Crystal, System, Functional, Remark, 0 K thermochemical threshold energy [eV]
gas-phase dissociative electron attachment e⁻ + TaCl4(NHMe) → TaCl4 + NHMe⁻, -, B2GP-PLYP-D3(BJ)//ωB97X-D3(BJ), not checked against measurements, 3.24
gas-phase dissociative ionization e⁻ + Ta(allyl)Cl4 → Ta(allyl)Cl3⁺ + Cl + 2 e⁻, -, ωB97M-V//ωB97X-D3(BJ), not checked against measurements, 10.33
gas-phase dissociative ionization e⁻ + SbH2(NEtMe) → SbH2⁺ + NEtMe + 2 e⁻, -, CCSD(T)//ωB97X-D3(BJ), not checked against measurements, 10.65
gas-phase negative-ion formation process MnF + e⁻ → F⁻ + Mn, -, PBE0-D3(BJ)//ωB97X-D3(BJ), not checked against measurements, 1.52
"ionizing electron collision with gas-phase CHF=CF that yields the C₂F₂ cation, a neutral H atom and 2 free electrons", "parent molecule: 1,2-difluorovinyl radical", B2GP-PLYP-D3(BJ)//ωB97X-D3(BJ), not checked against measurements, 13.63
gas-phase ion-pair dissociation e⁻ + BHF → BH⁺ + F⁻ + e⁻, -, B2GP-PLYP-D3(BJ)//ωB97X-D3(BJ), not checked against measurements, 12.59
"the gas-phase dissociative ionization e⁻ + Mo(C4H6)(CO)4 → Mo(CO)4 + 1,3-C4H6⁺ + 2 e⁻", ligand: butadiene, r²SCAN-D4//ωB97X-D3(BJ), not checked against measurements, 10.64
the gas-phase dissociative ionization e⁻ + CF3CH2 → CH2=CF2 + F⁺ + 2 e⁻, "parent molecule: 2,2,2-trifluoroethyl radical", r²SCAN-D4//ωB97X-D3(BJ), not checked against measurements, 20.38
electron-induced loss of a singly charged fluorine cation from gas-phase GeF₃ leaving neutral GeF₂ and 2 free electrons, -, B2GP-PLYP-D3(BJ)//ωB97X-D3(BJ), not checked against measurements, 20.22
the gas-phase dissociative electron attachment e⁻ + ScH(vinyl)2 → Sc(vinyl)2 + H⁻, -, ωB97M-V//ωB97X-D3(BJ), not checked against measurements, 2.44
gas-phase ion-pair dissociation e⁻ + MoCl₂I → MoClI⁺ + Cl⁻ + e⁻, -, PBE0-D3(BJ)//ωB97X-D3(BJ), not checked against measurements, 8.74
gas-phase dissociative electron attachment e⁻ + AlMe2(hfac) → AlMe(hfac) + CH3⁻, hfac: hexafluoroacetylacetonato, B2GP-PLYP-D3(BJ)//ωB97X-D3(BJ), not checked against measurements, 2.65
gas-phase dissociative electron attachment e⁻ + AlMe2(dmp) → AlMe2 + dmp⁻, dmp: 3-dimethylaminopropyl, PBE0-D3(BJ)//ωB97X-D3(BJ), not checked against measurements, 4.30
gas-phase ion-pair formation e⁻ + InH3(SMe2) → InH3⁻ + Me2S⁺ + e⁻, -, CCSD(T)//ωB97X-D3(BJ), not checked against measurements, 8.75
gas-phase dissociative attachment (e + CF₃CH=CHF → H + CF₃CCHF⁻), "parent molecule: (E)-1,3,3,3-tetrafluoropropene", B2GP-PLYP-D3(BJ)//ωB97X-D3(BJ), not checked against measurements, 2.29
electron-attachment-induced cleavage of vapor-phase MoI₃ into neutral MoI₂ and the atomic iodine anion, -, CCSD(T)//ωB97X-D3(BJ), not checked against measurements, -0.38